Q: What does HSE12s give for a (100) slab of PtFe2Mn in I4/mmm (slab thickness = 7.2 Å) (remark: not the ground state; doubtful)?
A: The work function φ is 3.80 eV.

Task: estimate the HISS result for H substituting for O (site 3 of 9) in Cu3Mo2O9 in P-1 (1 in 18) (remark: doubtful).
Answer: calculated widest gap in the density of states around EF 1.484 eV

Task: estimate the r2SCAN meta-GGA result for PdIrHf4 in P4/mcc.
Answer: lattice constant a 6.498 angstrom and unit-cell edge length c 5.568 angstrom

Q: What does r2SCAN meta-GGA give for a (001) slab of SnInSe3 in P-1 (slab thickness = 21.6 Å)?
A: The calculated band gap is 0.00 eV.